DFT results

formula	space group	method	result
KH₂PO₂	C2/c	r2SCAN	magnitude of the O quadrupole coupling constant 4.49 MHz; highest O NQR frequency 1.34 MHz
CaHfSi2O7	C2	r2SCAN	magnitude of the Hf quadrupole coupling constant 1145 MHz; highest Hf NQR frequency 220 MHz; V_zz(Si) 1.97 ×10²¹ V/m²; asymmetry parameter η of the Si EFG tensor 0.78
Y₈CuAl₃	P6₃mc	r2SCAN	magnitude of the Al quadrupole coupling constant 3.18 MHz; highest Al NQR frequency 0.875 MHz
Cs₂ZnCrS₄	Fddd	r2SCAN+rVV10	magnitude of the Zn quadrupole coupling constant 7.50 MHz; highest Zn NQR frequency 2.23 MHz; V_zz(Cr) 0.26 ×10²¹ V/m²; asymmetry parameter η of the Cr EFG tensor 0.02; magnitude of the Cr quadrupole coupling constant 0.929 MHz; highest Cr NQR frequency 0.464 MHz